DFT results

Crystal	Space group	Theory	Formation enthalpy [eV atom⁻¹]
tetragonal SnZnSeTe	P4/mmm, No. 123	GGA-PBE	-0.28